Q: What does HSE06 hybrid DFT give for a neutral cadmium vacancy in MgCdZn4S6 [R3m] (48-atom cell, from the pure elements) (remark: doubtful: it includes the strain energy of another functional's geometry)?
A: The defect formation energy is 4.77 eV.

Task: estimate the r2SCAN+SOC result for a neutral Cu vacancy in RuPt2CuAl2 [P-4m2] (24-atom cell, from the pure elements) (remark: doubtful: it includes the strain energy of another functional's geometry).
Answer: defect formation energy 1.10 eV

Task: estimate the r2SCAN+SOC result for a neutral nitrogen vacancy (next to 4 Ge) in HfGe5N8 [R-3m] (28-atom cell, from the pure elements).
Answer: defect formation energy 2.87 eV

Q: What does BLYP give for a neutral F vacancy (4-fold site) in RbLi2F3 [I4/mmm] (30-atom cell, from the pure elements)?
A: The defect formation energy is 7.32 eV.

Task: estimate the rSCAN result for neutral tungsten on the niobium site (site 2 of 2) in Zr2Nb2WC5 [Cm] (30-atom cell, from the pure elements) (remark: doubtful: it includes the strain energy of another functional's geometry).
Answer: defect formation energy 1.32 eV

Q: What does PET-OMat-S (machine-learned potential) give for neutral zirconium on the aluminum site in ScZrTiAl [P4/nmm] (32-atom cell, from the pure elements)?
A: The defect formation energy is 1.50 eV.

Q: What does GGA-PBEsol give for a neutral Ge vacancy (3-fold site) in GeSe [Cm] (30-atom cell, Ge-rich)?
A: The defect formation energy is 0.82 eV.

Q: What does GGA-PBEsol give for a neutral oxygen vacancy (next to 3 Mg and 3 V) in Mg2VO3 [C2/m] (48-atom cell, from the pure elements)?
A: The defect formation energy is 5.18 eV.

Q: What does SevenNet-l3i5 (machine-learned potential) give for a neutral Lu vacancy (site 1 of 4) in Ca3Lu4O9 [R3] (32-atom cell, from the pure elements)?
A: The defect formation energy is 12.02 eV.

Q: What does PET-OMAD-S (machine-learned potential) give for neutral indium on the scandium site (site 4 of 4) in Sc4In2AlN7 [Imm2] (28-atom cell, from the pure elements)?
A: The defect formation energy is 4.79 eV.

Task: estimate the DFT-LDA result for a neutral oxygen vacancy (site 7 of 8) in HfTi2GeO8 [Pm] (24-atom cell, from the pure elements) (remark: doubtful: it includes the strain energy of another functional's geometry).
Answer: defect formation energy 6.47 eV

Q: What does PET-OMAD-S (machine-learned potential) give for a neutral tin vacancy (3-fold site) in Y4Ni2InSn4 [P-1] (33-atom cell, from the pure elements)?
A: The defect formation energy is 2.83 eV.